- amorphous ternary oxide containing indium and gallium in a mole ratio of 1 to 5, Ga atom (neighbours O at 1.82, 1.86, 1.87 and 1.94 Å; nearest metal Ga at 2.99 Å; 4.05 Å from the defect) at an O vacancy holding one H (charge 0; as H on metal; the missing O was bonded to 3 Ga; nearest metals Ga at 2.1 Å, Ga at 2.3 Å, Ga at 2.5 Å, Ga at 3.2 Å and In at 3.4 Å): r²SCAN (remark: not checked against measurements; a learned potential made the glass; this method's Ga and In couplings were 30 to 70% too small in two measured radicals; the isotropic part lacks core polarization; this form is never the stable one in HSE06) isotropic hyperfine coupling a$_{iso}$ of gallium-69 245 MHz, ⁶⁹Ga principal HFCC (smallest in magnitude) 226 MHz, ⁶⁹Ga hyperfine principal value (intermediate in magnitude) 230 MHz, gallium-69 principal hyperfine parameter A of largest magnitude 278 MHz
- amorphous ternary oxide containing gallium and zinc in a mole ratio of 5 to 1, Ga atom (neighbours O at 1.84, 1.89, 1.92, 2.06 and 2.09 Å; nearest metal Ga at 2.88 Å; 2.98 Å from the defect) at an O vacancy (charge +1; the missing O was bonded to 4 Ga; nearest metals Ga at 1.8 Å, Ga at 2.0 Å, Ga at 2.2 Å, Ga at 2.4 Å and Ga at 3.0 Å): HSE06 on r2SCAN geometries (remark: not checked against measurements; a learned potential made the glass; this method's Ga and In couplings were 30 to 70% too small in two measured radicals; the isotropic part lacks core polarization; this form is never the stable one in HSE06) isotropic hyperfine coupling a$_{iso}$ of gallium-69 111 MHz, ⁶⁹Ga principal HFCC (smallest in magnitude) 107 MHz, ⁶⁹Ga hyperfine principal value (intermediate in magnitude) 107 MHz, gallium-69 principal hyperfine parameter A of largest magnitude 117 MHz
- amorphous Ga2O3, Ga atom (neighbours O at 1.81, 1.84, 1.84 and 1.88 Å; nearest metal Ga at 3.10 Å; 4.6 Å from the defect) at an O vacancy holding one H (charge 0; as H on metal; the missing O was bonded to 3 Ga; nearest metals Ga at 1.7 Å, Ga at 2.5 Å, Ga at 2.7 Å, Ga at 3.2 Å and Ga at 3.7 Å): HSE06 on r2SCAN geometries (remark: not checked against measurements; a learned potential made the glass; this method's Ga and In couplings were 30 to 70% too small in two measured radicals; the isotropic part lacks core polarization; this form is never the stable one in HSE06) isotropic hyperfine coupling a$_{iso}$ of gallium-69 60.6 MHz, ⁶⁹Ga principal HFCC (smallest in magnitude) 57.8 MHz, ⁶⁹Ga hyperfine principal value (intermediate in magnitude) 58.5 MHz, gallium-69 principal hyperfine parameter A of largest magnitude 65.4 MHz